Simulation summary

- RbTe2O6 in P63mc: Boltzmann equation in r2SCAN share of the lattice thermal conductivity that is tunnelling between modes at 300 K by the Boltzmann equation in r2SCAN 33.49 %, ratio of the best direction's lattice thermal conductivity to the worst's at 300 K by the Boltzmann equation in r2SCAN 2.17, lattice thermal conductivity in its worst direction at 300 K by the Boltzmann equation in r2SCAN 0.67 W/(m K), mean width of the phonons, as a share of their frequency, in r2SCAN at 300 K 3.2 %, mean lattice thermal conductivity in r2SCAN at 300 K 1.19 W/(m K)